First-principles data

* In4 Mg1 Mn1 Se8 (space group R3m, No. 160), at 600 K: r2SCAN+rVV10 lattice thermal conductivity 1.5 W/(m K), lattice thermal conductivity κl in the absence of isotopic disorder 1.5 W/(m K), lattice thermal conductivity of a polycrystal with 100 nm grains 1.0 W/(m K), phonon thermal diffusivity 0.92 mm²/s, isochoric volumetric heat capacity 1.61 MJ/(m³ K), anharmonic phonon line width in % of frequency (heat-capacity-weighted average) 6.6
* Ba2 La1 O8 Ta1 Zn2 (space group P4/mmm, No. 123), p-type conduction: HSE06+SOC Seebeck coefficient S at T = 300 K and doping concentration 1e+18 cm⁻³ 522 μV/K, Seebeck coefficient S at T = 300 K and doping concentration 1e+19 cm⁻³ 324 μV/K, Seebeck coefficient S at T = 300 K and doping concentration 1e+20 cm⁻³ 143 μV/K, Seebeck coefficient S at T = 300 K and doping concentration 1e+21 cm⁻³ 28 μV/K
* rhombohedral YOF (space group R-3m, No. 166), p-type conduction: PBEsol on HSE06 bands (remark: At their thermal speed the carriers would travel less than 0.5 nm between collisions, so transport in bands, which the calculation assumes, doesn't hold) m*_DOS (all valleys, 300 K) 8.8 m₀, 300 K effective density of states of the band 66 ×10¹⁹ per cm³, modeled Seebeck coefficient at a carrier concentration of 1 × 10¹⁸ cm⁻³ and 300 K 690 μV/K, PF_max (model, 300 K) 7.5 μW/(cm K²), high-frequency dielectric constant ε∞ 3.10, low-frequency dielectric constant ε(0) 13.3
* Si2 Te3 (space group P-31m, No. 162), at 300 K: r2SCAN+rVV10 median mean free path of heat carriers 48 nm, median phonon group velocity (heat-carrying modes) 2.0 km s⁻¹, median relaxation time τ of the heat carriers 19 ps
* Ca1 Cd2 Sb2 (space group P-3m1, No. 164), free carriers (electrons): HSE06+SOC Seebeck coefficient S at T = 900 K and doping concentration 1e+18 cm⁻³ -298 μV/K, Seebeck coefficient S at T = 900 K and doping concentration 1e+19 cm⁻³ -408 μV/K, Seebeck coefficient S at T = 900 K and doping concentration 1e+20 cm⁻³ -232 μV/K, Seebeck coefficient S at T = 900 K and doping concentration 1e+21 cm⁻³ -84 μV/K
* As6 O24 Sr1 Ti4 (space group R-3, No. 148): r²SCAN Sr root mean square displacement (1D RMSD) at 0 K 0.055 Å, Ti root mean square displacement (1D RMSD) at 0 K 0.040 Å, As root mean square displacement (1D RMSD) at 0 K 0.036 Å, O root mean square displacement (1D RMSD) at 0 K 0.062 Å
* Ca2 O2 Sb2 Se3 (space group C2/m, No. 12): r²SCAN static dielectric constant 169.0
* Ba1 La2 Se4 (space group I-42d, No. 122), p-type conduction: HSE06+SOC Seebeck coefficient S at T = 900 K and doping concentration 1e+18 cm⁻³ 730 μV/K, Seebeck coefficient S at T = 900 K and doping concentration 1e+19 cm⁻³ 532 μV/K, Seebeck coefficient S at T = 900 K and doping concentration 1e+20 cm⁻³ 336 μV/K, Seebeck coefficient S at T = 900 K and doping concentration 1e+21 cm⁻³ 151 μV/K